Calculated properties

Q: What does PBE+D3(BJ) give for chalcopyrite lithium selenoindate?
A: The effective mass of electrons is 0.21 m0.

Task: estimate the mBJ result for H₂O₅SZn (P1̄, No. 2) ((100)-plane biaxial strain: -1.2%) (remark: doubtful: the differences between the cells may be largely numerical noise or rounding).
Answer: effective mass of electrons 0.57 m0

Q: What does DFT (r2SCAN) give for potassium chlorostannate (K₂SnCl₆) (Fm3̄m, No. 225) (-1.2% strain applied along the [110] axis)?
A: The effective mass of electrons is 0.40 m0.

Q: What does DFT (LDA) give for GaAl4P5 (R3m)?
A: The effective mass of electrons is 0.32 m0.